Calculated properties

1. SnZrS4 (space group Imm2, No. 44), on the lattice of ZrSnSe4: hybrid DFT (HSE06) calculated VBM–CBM gap 2.07 eV
2. Fe2SrSe6 (space group P-31m, No. 162), at 1.5 GPa: DFT (PBEsol) (remark: doubtful: the cells may differ in a second way, such as a distortion that only some of them made, so their differences needn't come from the stated change) magnetization M 0.18 μ_B/atom
3. CdPbZr4C2 (space group P-6m2, No. 187): PET-MAD-S 1.6 (machine-learned potential) lowest Γ-point phonon frequency excluding acoustic modes (imaginary reported as negative) 47.22 1/cm
4. Tl4MnSnF12 (space group R-3m): PBEsol+U maximum spin magnetic moment on a single atom 2.967 Bohr magnetons
5. PdAu (space group Fd-3m): SCAN (remark: doubtful: it includes the strain energy of another functional's geometry) ΔHf -0.08 eV/atom
6. CaBa2N2 (space group I4/mmm, No. 139): PET-OMAD-S (machine-learned potential) (remark: without LO-TO splitting) top zone-centre optical mode 434 1/cm
7. In3Se (space group R-3m, No. 166): PBEsol+SOC (remark: doubtful: it includes the strain energy of another functional's geometry) ΔHf -0.19 eV/atom
8. RhRuHf4 (space group P4/mmm, No. 123): DFT (PBEsol) density of electronic states g(E) within roughly 0.2 eV on either side of the Fermi level 0.743 states/eV per atom
9. ZrGeO4 (zirconium germanate) (space group Cmmm, No. 65): DFT (r2SCAN) electron effective mass m* 0.39 m_0
10. AlBNP (space group C2/m), at 5 GPa: MN15-L calculated Eg (direct) 1.875 eV
11. Bi2GaZr3Hf3 (space group P-62m, No. 189): WC (remark: doubtful: it includes the strain energy of another functional's geometry) ΔHf -0.44 eV/atom
12. Zn2Pt3Fe (space group P4/mmm, No. 123): hybrid DFT (HSE06) density of electronic states g(E) within roughly 0.2 eV on either side of the Fermi level 0.326 states/eV per atom, spin polarization near EF -28.40 %, maximum spin magnetic moment on a single atom 3.710 Bohr magnetons